Within r2SCAN+rVV10 with HSE06 band edges, cubic Li2AgSb (100) with a PbFCl-type BaHCl (001) overlayer is found to have a hole barrier from BaHCl into Li2AgSb of -4.31 eV and an electron barrier from Li2AgSb into BaHCl of -0.542 eV.